[r2SCAN+rVV10] tetragonal HgCdTe2(001) [zincblende (100)] on top of stannite Cu2CdSnTe4(001): work of separation = 0.602 J/m², shortest distance across = 2.55 Å, interface dipole = 0.237 eV
[r2SCAN+rVV10] orthorhombic Ca2SnO4(010) on top of tetragonal SnO2(101), fit 3: work of separation = 1.44 J/m², shortest distance across = 2.07 Å, interface dipole = -2.27 eV
[r2SCAN+rVV10] hexagonal CdS(0001)B on top of rhombohedral Al2O3(0001), fit 2: work of separation = 1.09 J/m², shortest distance across = 2.18 Å, interface dipole = -0.741 eV
[r2SCAN+rVV10] cubic ErSb(100) on top of tetragonal Mo3B2(100): work of separation = 2.70 J/m², shortest distance across = 2.41 Å, contact potential = -0.423 eV
[r2SCAN+rVV10] cubic CsCl(110) on top of cubic ZnSe(110): work of separation = 0.259 J/m², shortest distance across = 3.74 Å, interface dipole = -0.367 eV
[r2SCAN+rVV10] trigonal HfS2(0001) on top of rhombohedral RbDyO2(0001): work of separation = 0.530 J/m², shortest distance across = 3.45 Å, interface dipole = 3.96 eV
[r2SCAN+rVV10] trigonal IrGe4(0001) on top of hexagonal Sm(0001): work of separation = 3.34 J/m², shortest distance across = 2.88 Å, contact potential = 1.34 eV
[r2SCAN+rVV10] R-3c IrF3(10-14) on Pm-3m Ca3BiN(110), fit 2: work of separation = 2.78 J/m², shortest distance across = 2.17 Å, interface dipole = 5.24 eV
[r2SCAN+rVV10] MAX-phase Zr2InN(0001) on top of hexagonal MoS2(0001) (remark: this method failed a lab check: work of separation): work of separation = 2.79 J/m²
[r2SCAN+rVV10] I4/mmm Mn2Au(001) on Pnma Ca2Si(100) (remark: this method failed a lab check: work of separation): work of separation = 1.66 J/m²
[r2SCAN+rVV10] C2/m In2Si2O7(110) on Pnnm FeAs2(010): work of separation = 0.485 J/m², shortest distance across = 1.83 Å, interface dipole = -0.0283 eV
[r2SCAN+rVV10] P-4m2 InGaAs2(100) [zincblende (110)] on Fddd Ag2SeO4(011): work of separation = 1.04 J/m², shortest distance across = 2.19 Å, interface dipole = -0.392 eV
[r2SCAN+rVV10] cubic HfO2(111) on top of orthorhombic KAuO2(011): work of separation = 0.842 J/m², shortest distance across = 2.19 Å, interface dipole = 1.37 eV
[r2SCAN+rVV10] cubic Si(100) on top of cubic Ag3PO4(100): work of separation = 2.65 J/m², shortest distance across = 1.70 Å, interface dipole = -0.289 eV
[r2SCAN+rVV10] rock-salt MgO(100) on top of orthorhombic Rh2S3(100): work of separation = 0.642 J/m², shortest distance across = 2.60 Å, interface dipole = -1.17 eV
[r2SCAN+rVV10] tetragonal MnPd(110) on top of tetragonal Co2B(110): work of separation = 3.55 J/m², shortest distance across = 2.46 Å, contact potential = -0.632 eV